Computed values

We ran RPBE at r2SCAN's lattice on N on O's site next to Si on Al's site in rhombohedral LaAlO3 (R-3c) (charge +4, C1 symmetry, local vibrational mode: the highest of 5 found about its light atoms) (remark: its lab check passed, but had no case like this) and found that its harmonic wavenumber is 1018 cm⁻¹.